ωB97M-V/SMD//B3LYP-D4 gives the aqueous etch step in which water breaks the Ge-H bond of SiGe (modeled as the cluster Ge(SiH₃)(OH)₂-H) (model with 3 extra explicit waters, reacting associatively in pure water) (remark: this method missed its lab check) a relative electronic energy of the pre-reactive complex (separated reactants set to zero) of -37.7 kJ mol⁻¹, a ΔE_elec of TS1 (Ge–O formation, 2 H transfers) vs. separated reactants of 45.6 kJ mol⁻¹, a ΔE_elec of the intermediate (adduct) vs. separated reactants of 40.9 kJ mol⁻¹, an electronic energy of the second transition state (Ge–H bond breaking with hydrogen transfer) with respect to the isolated reactants of 101.6 kJ mol⁻¹ and an electronic energy of the post-reactive complex measured from the reactants at infinite separation of -30.9 kJ mol⁻¹.
ωB97M-V/SMD//B3LYP-D4 predicts that the aqueous cleavage of the B-O bond of [B(OH)3-OSiH3]⁻ (a cluster model of borosilicate glass) by H3PO4 (with 3 extra water molecules treated explicitly, 1 mol L⁻¹ etchant, via a dissociative pathway) (remark: this method missed its lab check) has a relative electronic energy of the pre-reactive complex (separated reactants set to zero) of -84.4 kJ mol⁻¹, an electronic energy of the first transition state relative to the separated reactants (B-O breaks) of -64.1 kJ/mol, an electronic energy of the intermediate relative to the separated reactants (with the bond broken and nothing in its place) of -98.9 kJ/mol, a TS2 electronic energy referenced to the free reactants (B-O bond-forming step) of -64.8 kJ mol⁻¹ and an electronic energy of the post-reactive complex measured from the reactants at infinite separation of -76.4 kJ mol⁻¹.